Simulation summary

r2SCAN+rVV10 run on amorphous SiO2 of low density, reaction Si-O + HCl → Si-Cl + H-O of one molecule with one Si-O bond, at one 1.64 Å bond picked for a low product, with the attacked Si bonded to 4 O, and the leaving O to 2 Si at an angle of 134° to the bond, in the product (remark: the glass is a bond-switching model) finished: Bader atomic charge Q of the attacked silicon centre = 3.20 e, QTAIM charge of the leaving O atom = -1.46 e, AIM charge on the chlorine atom from the reactant molecule = -0.75 e, Bader charge of the transferred hydrogen = 0.65 e
r²SCAN run on diffusion of the interstitial B along the coincidence interface of Al-terminated θ-CuAl2(001) with O-terminated α-quartz SiO2(0001), periodic interface cell with 3:5 surface cells, 15° between the lattices, SiO₂ strain 3.5% × -0.4% (remark: this method missed its lab check; an idealized interface; some host atoms leave their sites in the lowest form) finished: segregation energy referenced to the identical defect in bulk CuAl₂ (negative values favor segregation) = -0.96 eV
r2SCAN on HSE06 geometries run on α-Al2O3 (space group R-3c), Ga on Al's site next to a vacancy of O, charge -1, spin 1/2, about C1 symmetry, nucleus: Al with 5 O at 1.79 to 2.09 Å, 2.51 Å from the atom with the most spin (remark: the sign means little, as η is near 1) finished: ²⁷Al quadrupolar coupling constant = -5.30 MHz
DD-PBE0 on HSE06 geometries run on wurtzite aluminum nitride (space group P6₃mc, #186), aluminum-site calcium next to aluminum-site gallium, charge +1, spin 1, about C1 symmetry, nucleus: N with 3 Al at 1.91 to 1.94 Å and 1 Ca at 2.23 Å, 3.75 Å from the atom with the most spin finished: isotropic hyperfine parameter A_iso of ¹⁴N = 10.9 MHz, axial part b of the ¹⁴N hyperfine interaction (A∥ = a_iso + 2b) = 17.8 MHz, ¹⁴N NQCC = 5.23 MHz, net spin within the atom's Voronoi cell = 0.752 electrons